r2SCAN meta-GGA run on YRh2GeSi in P4/nmm finished: shear modulus = 55.6 GPa, tensile modulus = 150 GPa, Poisson ratio = 0.35, theoretical density = 7.77 g cm⁻³, hydrostatic bulk modulus = 162 GPa, universal anisotropy index A^U = 0.12
r2SCAN meta-GGA run on ZrRu5Ga4 in P4/mmm (remark: metallic, and in good metals electrons carry most of the heat) finished: K/μ = 2.22, longitudinal sound velocity vL = 5.80 km/s, transverse sound velocity = 3.08 km/s, average sound velocity = 3.44 km/s, Debye characteristic temperature = 422 K, glass limit of κ_lat = 1.1 W/(m K)
r2SCAN meta-GGA run on BaTa12S16 in Cm finished: density of states at the Fermi level = 0.092 per eV per atom
r²SCAN+U run on rhombohedral Rb4CeAc3O8 in #166 finished: magnetic moment on the cerium atom = 0.94 μB
r²SCAN+rVV10 run on monoclinic Rb2Sc2ZrS6 in #12 finished: average Bader volume per Rb atom = 27.3 Å3, average Bader volume per Sc atom = 10.1 Å3, average Bader volume per Zr atom = 12.4 Å3, average Bader volume per S atom = 30.9 Å3
r²SCAN+rVV10 run on orthorhombic KGdZnTe3 in #63 finished: magnetic moment per atom = 0.00 μB per atom
HSE06 hybrid DFT run on monoclinic CaGdAl3O7 in #4 finished: calculated Eg = 5.86 eV
r2SCAN meta-GGA run on 10H-zinc monosulfide finished: C11 = 130 GPa, C12 = 59.8 GPa, C13 = 45.1 GPa, C33 = 146 GPa, C44 = 30.8 GPa